{"compound": "C on Si's site near the interface of SiO2 on the polar faces of 4H-SiC", "system": "3.2 Å into the 4H-SiC from interface 1, the Si face, (0001), of 4H-SiC against SiO2, at a site bonded to 4 C", "method": "HSE06", "remark": "one site in one model; one charge is only metastable; this method missed its lab check; includes rebonding", "fixed-geometry -1 → 0 level above the valence-band edge of 4H-SiC [eV]": 2.25, "E_rel (q: -1 → 0, after the vertical transition) [eV]": 1.14, "ΔQ (0/-1) [amu^½ Å]": 4.9}